DFT results

ZrHfS3Se in Pm, monoclinic, neutral vacant S site (site 3 of 3), 24-atom cell by PBE+D3(BJ) (remark: doubtful: the moment doesn't fit the electron count, so bands are partly filled on this k-mesh) => net spin moment of the cell 0.739 μB, largest spin moment on one atom 0.117 μB
Sn4S7Se in R3m, rhombohedral, As substitutional on S (site 2 of 3), 14.3% As by DFT-LDA (remark: doubtful) => net spin moment of the cell 0.001 μB, largest spin moment on one atom 0.000 μB
AlGa4As5 in R3m, rhombohedral, Fe substitutional on Ga (site 3 of 4), 1 in 12 by revPBE (remark: doubtful: the moment doesn't fit the electron count, so bands are partly filled on this k-mesh) => net spin moment of the cell 3.937 μB, largest spin moment on one atom 2.935 μB
Al3In2P4As in Cm, monoclinic, Hf substitutional on In, 1 in 6 by DFT-LDA (remark: doubtful: the moment doesn't fit the electron count, so bands are partly filled on this k-mesh) => net spin moment of the cell 0.594 μB, largest spin moment on one atom 0.273 μB